Calculated properties

HSE06+SOC predicts that holes in CH4CsN3 [Pnma, #62] has a thermopower at 600 K for a doping level of 1e+18 cm⁻³ of 730 μV K⁻¹, a thermopower at 600 K for a doping level of 1e+19 cm⁻³ of 532 μV K⁻¹, a thermopower at 600 K for a doping level of 1e+20 cm⁻³ of 334 μV K⁻¹ and a thermopower at 600 K for a doping level of 1e+21 cm⁻³ of 146 μV K⁻¹. HSE06+SOC gives electrons in SrGa2Te4 [Cccm] a thermopower at 600 K for a doping level of 1e+18 cm⁻³ of -398 μV K⁻¹, a thermopower at 600 K for a doping level of 1e+19 cm⁻³ of -208 μV K⁻¹ and a thermopower at 600 K for a doping level of 1e+20 cm⁻³ of -68 μV K⁻¹. HSE06+SOC gives electrons in CaSnV2O8 [C2/m] a thermopower at 600 K for a doping level of 1e+18 cm⁻³ of -771 μV K⁻¹, a thermopower at 600 K for a doping level of 1e+19 cm⁻³ of -572 μV K⁻¹, a thermopower at 600 K for a doping level of 1e+20 cm⁻³ of -374 μV K⁻¹ and a thermopower at 600 K for a doping level of 1e+21 cm⁻³ of -177 μV K⁻¹. r²SCAN+SOC predicts that electrons as charge carriers in Pt2In2O7 [Fd-3m, #227] has a thermopower at 600 K for a doping level of 1e+18 cm⁻³ of -820 μV K⁻¹, a thermopower at 600 K for a doping level of 1e+19 cm⁻³ of -622 μV K⁻¹, a thermopower at 600 K for a doping level of 1e+20 cm⁻³ of -428 μV K⁻¹ and a thermopower at 600 K for a doping level of 1e+21 cm⁻³ of -250 μV K⁻¹. r²SCAN+SOC gives electrons in Sb2TeS2 [R3m] (remark: The undoped crystal's own electrons and holes change the coefficient by 10 μV/K or more up to 10¹⁸ per cm³ at 600 K and up to 10¹⁹ at 900 K, and the second set's often at heavier doping and lower temperature too. Those values, of which some even have their sign reversed, hang on the gap, and on giving electrons and holes the same relaxation time. r2SCAN usually makes a gap too narrow. HSE06 gives these bands a gap of 0.70 eV) a thermopower at 600 K for a doping level of 1e+18 cm⁻³ of -306 μV K⁻¹, a thermopower at 600 K for a doping level of 1e+19 cm⁻³ of -305 μV K⁻¹, a thermopower at 600 K for a doping level of 1e+20 cm⁻³ of -133 μV K⁻¹ and a thermopower at 600 K for a doping level of 1e+21 cm⁻³ of -78 μV K⁻¹. r²SCAN+SOC gives holes in BiAlO3 [Pcca, #54] a thermopower at 600 K for a doping level of 1e+18 cm⁻³ of 697 μV K⁻¹, a thermopower at 600 K for a doping level of 1e+19 cm⁻³ of 499 μV K⁻¹, a thermopower at 600 K for a doping level of 1e+20 cm⁻³ of 305 μV K⁻¹ and a thermopower at 600 K for a doping level of 1e+21 cm⁻³ of 131 μV K⁻¹. r²SCAN+SOC predicts that electrons in Mg4TeSe3 [R3m] has a thermopower at 600 K for a doping level of 1e+18 cm⁻³ of -390 μV K⁻¹, a thermopower at 600 K for a doping level of 1e+19 cm⁻³ of -201 μV K⁻¹ and a thermopower at 600 K for a doping level of 1e+20 cm⁻³ of -67 μV K⁻¹. r²SCAN+SOC gives electrons as charge carriers in Ga2Ge2O7 [C2/m, #12] a thermopower at 600 K for a doping level of 1e+18 cm⁻³ of -422 μV K⁻¹, a thermopower at 600 K for a doping level of 1e+19 cm⁻³ of -230 μV K⁻¹ and a thermopower at 600 K for a doping level of 1e+20 cm⁻³ of -80 μV K⁻¹. r²SCAN+SOC gives holes in Sr4Bi2O [I4mm] (remark: The undoped crystal's own electrons and holes change the coefficient by 10 μV/K or more up to 10¹⁸ per cm³ at 900 K, and the second set's often at heavier doping and lower temperature too. Those values hang on the gap, and on giving electrons and holes the same relaxation time. r2SCAN usually makes a gap too narrow. HSE06 gives these bands a gap of 0.88 eV) a thermopower at 600 K for a doping level of 1e+18 cm⁻³ of 500 μV K⁻¹, a thermopower at 600 K for a doping level of 1e+19 cm⁻³ of 308 μV K⁻¹, a thermopower at 600 K for a doping level of 1e+20 cm⁻³ of 141 μV K⁻¹ and a thermopower at 600 K for a doping level of 1e+21 cm⁻³ of 32 μV K⁻¹. HSE06+SOC predicts that electrons in Zn4P6ON12 [I-43m] has a thermopower at 600 K for a doping level of 1e+18 cm⁻³ of -660 μV K⁻¹, a thermopower at 600 K for a doping level of 1e+19 cm⁻³ of -462 μV K⁻¹, a thermopower at 600 K for a doping level of 1e+20 cm⁻³ of -267 μV K⁻¹ and a thermopower at 600 K for a doping level of 1e+21 cm⁻³ of -87 μV K⁻¹. HSE06+SOC gives holes in C2H3AgN4 [C2/c, #15] a thermopower at 600 K for a doping level of 1e+18 cm⁻³ of 765 μV K⁻¹, a thermopower at 600 K for a doping level of 1e+19 cm⁻³ of 567 μV K⁻¹, a thermopower at 600 K for a doping level of 1e+20 cm⁻³ of 368 μV K⁻¹ and a thermopower at 600 K for a doping level of 1e+21 cm⁻³ of 166 μV K⁻¹. r²SCAN+SOC predicts that holes in monoclinic ZrO2 [P21/c] has a thermopower at 600 K for a doping level of 1e+18 cm⁻³ of 754 μV K⁻¹, a thermopower at 600 K for a doping level of 1e+19 cm⁻³ of 555 μV K⁻¹, a thermopower at 600 K for a doping level of 1e+20 cm⁻³ of 357 μV K⁻¹ and a thermopower at 600 K for a doping level of 1e+21 cm⁻³ of 162 μV K⁻¹. r²SCAN+SOC gives holes in Bi3ScO6 [P2_1/c, #14] a thermopower at 600 K for a doping level of 1e+18 cm⁻³ of 731 μV K⁻¹, a thermopower at 600 K for a doping level of 1e+19 cm⁻³ of 533 μV K⁻¹, a thermopower at 600 K for a doping level of 1e+20 cm⁻³ of 338 μV K⁻¹ and a thermopower at 600 K for a doping level of 1e+21 cm⁻³ of 155 μV K⁻¹. HSE06+SOC gives holes in CsLiMoO4 [F-43m] a thermopower at 600 K for a doping level of 1e+18 cm⁻³ of 859 μV K⁻¹, a thermopower at 600 K for a doping level of 1e+19 cm⁻³ of 661 μV K⁻¹, a thermopower at 600 K for a doping level of 1e+20 cm⁻³ of 462 μV K⁻¹ and a thermopower at 600 K for a doping level of 1e+21 cm⁻³ of 263 μV K⁻¹. r²SCAN+SOC predicts that holes in Ca2ZnSb2 [Cmc21] (remark: The undoped crystal's own electrons and holes change the coefficient by 10 μV/K or more up to 10¹⁸ per cm³ at 600 K and up to 10¹⁹ at 900 K, and the second set's often at heavier doping and lower temperature too. Those values, of which some even have their sign reversed, hang on the gap, and on giving electrons and holes the same relaxation time. r2SCAN usually makes a gap too narrow. HSE06 gives these bands a gap of 0.49 eV) has a thermopower at 600 K for a doping level of 1e+18 cm⁻³ of 166 μV K⁻¹, a thermopower at 600 K for a doping level of 1e+19 cm⁻³ of 271 μV K⁻¹ and a thermopower at 600 K for a doping level of 1e+20 cm⁻³ of 127 μV K⁻¹. r²SCAN+SOC predicts that holes in Ba3Si2P4 [C2/c, #15] (remark: The undoped crystal's own electrons and holes change the coefficient by 10 μV/K or more up to 10¹⁹ per cm³ at 900 K, and the second set's often at heavier doping and lower temperature too. Those values, of which some even have their sign reversed, hang on the gap, and on giving electrons and holes the same relaxation time. r2SCAN usually makes a gap too narrow. HSE06 gives these bands a gap of 1.24 eV) has a thermopower at 600 K for a doping level of 1e+18 cm⁻³ of 668 μV K⁻¹, a thermopower at 600 K for a doping level of 1e+19 cm⁻³ of 473 μV K⁻¹, a thermopower at 600 K for a doping level of 1e+20 cm⁻³ of 278 μV K⁻¹ and a thermopower at 600 K for a doping level of 1e+21 cm⁻³ of 96 μV K⁻¹. HSE06+SOC predicts that electrons as charge carriers in CaCuScTe3 [P2_1/m, #11] has a thermopower at 600 K for a doping level of 1e+18 cm⁻³ of -525 μV K⁻¹, a thermopower at 600 K for a doping level of 1e+19 cm⁻³ of -330 μV K⁻¹, a thermopower at 600 K for a doping level of 1e+20 cm⁻³ of -138 μV K⁻¹ and a thermopower at 600 K for a doping level of 1e+21 cm⁻³ of -38 μV K⁻¹. r²SCAN+SOC gives electrons as charge carriers in CsCl-type HfRu (remark: The undoped crystal's own electrons and holes change the coefficient by 10 μV/K or more up to 10²¹ per cm³ at 300 K, up to 10²¹ at 600 K and up to 10²¹ at 900 K, and the second set's often at heavier doping and lower temperature too. Those values, of which some even have their sign reversed, hang on the overlap, and on giving electrons and holes the same relaxation time) a thermopower at 600 K for a doping level of 1e+18 cm⁻³ of 9 μV K⁻¹, a thermopower at 600 K for a doping level of 1e+19 cm⁻³ of 9 μV K⁻¹, a thermopower at 600 K for a doping level of 1e+20 cm⁻³ of 9 μV K⁻¹ and a thermopower at 600 K for a doping level of 1e+21 cm⁻³ of 3 μV K⁻¹. HSE06+SOC gives holes in BaAl2Si2O8 [P-3] (remark: The holes are so heavy that they may hop rather than move in bands, which the calculation assumes) a thermopower at 600 K for a doping level of 1e+18 cm⁻³ of 858 μV K⁻¹, a thermopower at 600 K for a doping level of 1e+19 cm⁻³ of 660 μV K⁻¹, a thermopower at 600 K for a doping level of 1e+20 cm⁻³ of 462 μV K⁻¹ and a thermopower at 600 K for a doping level of 1e+21 cm⁻³ of 264 μV K⁻¹. HSE06+SOC gives holes in ZrPdGe [Pnma, #62] a thermopower at 600 K for a doping level of 1e+18 cm⁻³ of -18 μV K⁻¹, a thermopower at 600 K for a doping level of 1e+19 cm⁻³ of -16 μV K⁻¹, a thermopower at 600 K for a doping level of 1e+20 cm⁻³ of 3 μV K⁻¹ and a thermopower at 600 K for a doping level of 1e+21 cm⁻³ of 67 μV K⁻¹. HSE06+SOC predicts that holes in Sr2MgMoO6 [I4/m] has a thermopower at 600 K for a doping level of 1e+18 cm⁻³ of 806 μV K⁻¹, a thermopower at 600 K for a doping level of 1e+19 cm⁻³ of 608 μV K⁻¹, a thermopower at 600 K for a doping level of 1e+20 cm⁻³ of 410 μV K⁻¹ and a thermopower at 600 K for a doping level of 1e+21 cm⁻³ of 214 μV K⁻¹. r²SCAN+SOC predicts that electrons as charge carriers in Zr2TiSe6 [C2/m, #12] (remark: The undoped crystal's own electrons and holes change the coefficient by 10 μV/K or more up to 10¹⁹ per cm³ at 300 K, up to 10²⁰ at 600 K and up to 10²⁰ at 900 K, and the second set's often at heavier doping and lower temperature too. Those values, of which some even have their sign reversed, hang on the gap, and on giving electrons and holes the same relaxation time. r2SCAN usually makes a gap too narrow. HSE06 gives these bands a gap of 0.47 eV) has a thermopower at 600 K for a doping level of 1e+18 cm⁻³ of 47 μV K⁻¹, a thermopower at 600 K for a doping level of 1e+19 cm⁻³ of 11 μV K⁻¹, a thermopower at 600 K for a doping level of 1e+20 cm⁻³ of -202 μV K⁻¹ and a thermopower at 600 K for a doping level of 1e+21 cm⁻³ of -118 μV K⁻¹. HSE06+SOC predicts that electrons in Se2S [P21] has a thermopower at 600 K for a doping level of 1e+18 cm⁻³ of -691 μV K⁻¹, a thermopower at 600 K for a doping level of 1e+19 cm⁻³ of -494 μV K⁻¹, a thermopower at 600 K for a doping level of 1e+20 cm⁻³ of -304 μV K⁻¹ and a thermopower at 600 K for a doping level of 1e+21 cm⁻³ of -137 μV K⁻¹. r²SCAN+SOC predicts that electrons as charge carriers in RbLi(NH2)2 [Pnma, #62] has a thermopower at 600 K for a doping level of 1e+18 cm⁻³ of -492 μV K⁻¹, a thermopower at 600 K for a doping level of 1e+19 cm⁻³ of -296 μV K⁻¹ and a thermopower at 600 K for a doping level of 1e+20 cm⁻³ of -125 μV K⁻¹. r²SCAN+SOC predicts that electrons in CsLi(NH2)2 [P6222] has a thermopower at 600 K for a doping level of 1e+18 cm⁻³ of -487 μV K⁻¹, a thermopower at 600 K for a doping level of 1e+19 cm⁻³ of -292 μV K⁻¹ and a thermopower at 600 K for a doping level of 1e+20 cm⁻³ of -121 μV K⁻¹. r²SCAN+SOC gives electrons as charge carriers in Ba4SrTe5 [R-3m, #166] a thermopower at 600 K for a doping level of 1e+18 cm⁻³ of -572 μV K⁻¹, a thermopower at 600 K for a doping level of 1e+19 cm⁻³ of -374 μV K⁻¹, a thermopower at 600 K for a doping level of 1e+20 cm⁻³ of -184 μV K⁻¹ and a thermopower at 600 K for a doping level of 1e+21 cm⁻³ of -61 μV K⁻¹. r²SCAN+SOC gives holes in Bi2Ge2O7 [C2/m, #12] a thermopower at 600 K for a doping level of 1e+18 cm⁻³ of 669 μV K⁻¹, a thermopower at 600 K for a doping level of 1e+19 cm⁻³ of 471 μV K⁻¹, a thermopower at 600 K for a doping level of 1e+20 cm⁻³ of 276 μV K⁻¹ and a thermopower at 600 K for a doping level of 1e+21 cm⁻³ of 109 μV K⁻¹. HSE06+SOC predicts that electrons as charge carriers in Cu2P7 [C2/m, #12] has a thermopower at 600 K for a doping level of 1e+18 cm⁻³ of -599 μV K⁻¹, a thermopower at 600 K for a doping level of 1e+19 cm⁻³ of -402 μV K⁻¹, a thermopower at 600 K for a doping level of 1e+20 cm⁻³ of -215 μV K⁻¹ and a thermopower at 600 K for a doping level of 1e+21 cm⁻³ of -68 μV K⁻¹. r²SCAN+SOC gives holes in TiCoRuAl [F-43m, #216] (remark: The undoped crystal's own electrons and holes change the coefficient by 10 μV/K or more up to 10¹⁹ per cm³ at 300 K, up to 10²⁰ at 600 K and up to 10²⁰ at 900 K, and the second set's often at heavier doping and lower temperature too. Those values hang on the gap, and on giving electrons and holes the same relaxation time. HSE06 gives these bands a gap of 0.80 eV) a thermopower at 600 K for a doping level of 1e+18 cm⁻³ of 6 μV K⁻¹, a thermopower at 600 K for a doping level of 1e+19 cm⁻³ of 34 μV K⁻¹, a thermopower at 600 K for a doping level of 1e+20 cm⁻³ of 143 μV K⁻¹ and a thermopower at 600 K for a doping level of 1e+21 cm⁻³ of 61 μV K⁻¹. r²SCAN+SOC predicts that electrons as charge carriers in TiP-type HfAs [P6_3/mmc, #194] (remark: The undoped crystal's own electrons and holes change the coefficient by 10 μV/K or more up to 10²¹ per cm³ at 300 K, up to 10²¹ at 600 K and up to 10²¹ at 900 K, and the second set's often at heavier doping and lower temperature too. Those values hang on the overlap, and on giving electrons and holes the same relaxation time. r2SCAN can close a real gap. HSE06 gives these bands no gap) has a thermopower at 600 K for a doping level of 1e+18 cm⁻³ of -25 μV K⁻¹, a thermopower at 600 K for a doping level of 1e+19 cm⁻³ of -25 μV K⁻¹, a thermopower at 600 K for a doping level of 1e+20 cm⁻³ of -26 μV K⁻¹ and a thermopower at 600 K for a doping level of 1e+21 cm⁻³ of -31 μV K⁻¹. HSE06+SOC gives holes in Ga4SnS7 [Pc] a thermopower at 600 K for a doping level of 1e+18 cm⁻³ of 664 μV K⁻¹, a thermopower at 600 K for a doping level of 1e+19 cm⁻³ of 466 μV K⁻¹, a thermopower at 600 K for a doping level of 1e+20 cm⁻³ of 272 μV K⁻¹ and a thermopower at 600 K for a doping level of 1e+21 cm⁻³ of 102 μV K⁻¹. r²SCAN+SOC gives electrons as charge carriers in CaYCuTe3 [P2_1/m, #11] (remark: The undoped crystal's own electrons and holes change the coefficient by 10 μV/K or more up to 10¹⁸ per cm³ at 600 K and up to 10¹⁹ at 900 K, and the second set's often at heavier doping and lower temperature too. Those values hang on the gap, and on giving electrons and holes the same relaxation time. r2SCAN usually makes a gap too narrow. HSE06 gives these bands a gap of 0.91 eV) a thermopower at 600 K for a doping level of 1e+18 cm⁻³ of -422 μV K⁻¹, a thermopower at 600 K for a doping level of 1e+19 cm⁻³ of -321 μV K⁻¹ and a thermopower at 600 K for a doping level of 1e+20 cm⁻³ of -130 μV K⁻¹.